At the GGA-PBE level, the (10-10) surface plane of Pb4S3Se [#166] (3.7-Å-thick slab) shows a CBM depth below vacuum of 3.6 eV. According to optB88-vdW, W2Se3Te [#156] has a calculated maximum bandgap in the neighbourhood of the Fermi energy of 0.781 eV and a calculated energy gap between occupied and unoccupied states of 0.781 eV. At the r²SCAN level, the neutral nitrogen vacancy (site 6 of 6) in Mo5W3N8 [#8] (32 atoms per supercell) shows a mean radial displacement of the defect's first coordination shell (positive outward) of 0.021 Å and a maximum change in position of a host atom of 0.162 Å. According to PET-OMat-S (machine-learned potential), a substitutional titanium atom in bcc iron [#229] (1-in-32 replacement) has an energy of substitution of -0.8 eV. At the SevenNet-0+D3(BJ) (machine-learned potential) level, neutral oxygen at an interstitial site in In3AlN4 [#215] (32-atom cell, μi = μi(pure element)) shows a defect formation energy of 0.4 eV. At the PET-OMAD-S (machine-learned potential) level, the (100) surface plane of matlockite-type BaFCl (4.4-Å-thick slab) shows an E_surf of 0.3 J/m2. According to rev-vdW-DF2, Li6SbAs [Amm2] (remark: doubtful: it includes the strain energy of another functional's geometry) has a formation energy of -0.7 eV/atom. According to GGA-PBEsol, α-quartz germanium dioxide has a max. Γ phonon freq. (computed cell) of 902.7 cm⁻¹. According to rVV10+SOC, the (100) surface of D022 NbAl3 [I4/mmm] (3.8 Å film) has a WF of 4.2 eV. At the GW (G0W0 from PBE) level, otavite (cadmium carbonate) [#167] shows a calculated band gap Eg of 4.9 eV. At the LDA level, a sheet of VSeTe [P-3m1] (2 layers) shows a calculated band gap Eg of 0.0 eV. At the GGA-PBE level, the (110) surface of NaBi [P4/mmm] (12.0 Å film) shows a WF of 3.2 eV. At the GGA-PBEsol level, Fe substituting for Ti in a sheet of TiSSe (14.3% Fe) shows a net spin magnetization integrated over the cell of 2 μB and a maximum atom-resolved spin moment of 1.375 μB. According to GGA-PBE, aluminum at the silicon position in α-diplatinum silicide (1-in-8 replacement) has a N(E) within ~0.4 eV of EF of 0.282 states/eV per atom. At the GGA-PBE level, SnGeSi2O8 [#71] shows a calculated band gap Eg of 2.5 eV. According to RPBE, the (11-20) surface plane of AlY2InN4 [#156] (3.6-Å-thick slab) (remark: doubtful: it includes the strain energy of another functional's geometry) has an E_surf of 0.9 J/m2.